Calculations on the reaction MoO2Cl2 → MoO2Cl* + Cl* at a full inhibitor layer of isopropanol (bound by iPrOH → C3H7O* + ½ H2; 5.0 per nm²) on clean TiN(100) (1.78 nm² slab cell, gas phase at 10 Pa) with transition-state theory on r2SCAN+rVV10 (remark: not checked against measurements; from a constrained structure, not a true saddle; its electronic state is in doubt; the adsorbed precursor is ionized, so this holds only at about one per cell; the top may be a constrained point on the way into the layer; with estimated vibrations) yield a log10 of the attempt frequency for reaction from the adsorbed state in s⁻¹ at 400 °C of 12.2 and a log k (base 10, k in s⁻¹) for the surface reaction from the adsorbed state at 400 °C of 6.9. Calculations on trimethylaluminium adsorbed on a full inhibitor layer of butanethiol (bound by BuSH → C4H9S* + ½ H2; 6.1 per nm²), less one molecule per cell, on bare W(110) (1.48 nm² cell, gas at 10 Pa) with transition-state theory on rev-vdW-DF2//r2SCAN+rVV10 (remark: not checked against measurements; the reference layer relaxed to a lower form; with estimated vibrations) yield a log10 of the equilibrium site occupancy (fraction of sites) by the intact molecule at 250 °C, neglecting reactions of -8.9. With transition-state theory on r2SCAN+rVV10, we obtain for B2H6 adsorbed on a-HfO2 with a surface OH coverage of 6.7 per nm² (1.19 nm² slab cell, gas phase at 10 Pa) (remark: not checked against measurements; one patch of a glass that a learned potential made) a log10 of the equilibrium site occupancy (fraction of sites) by the intact molecule at 250 °C, neglecting reactions of -6.2. Calculations on the reaction [C6H6N]* + HfCl4 → Cl* + [C6H6N]HfCl3* at a full inhibitor layer of aniline (bound by aniline → C6H6N* + ½ H2; 3.9 per nm²) on Mo(110) + (2×1)-O(3-fold hollow) at θ = 1/2 (1.82 nm² of surface per supercell) with r2SCAN+rVV10 (remark: not checked against measurements; the top may be a constrained point on the way into the layer) yield a transition-state energy referenced to the reactants at infinite separation of 0.74 eV.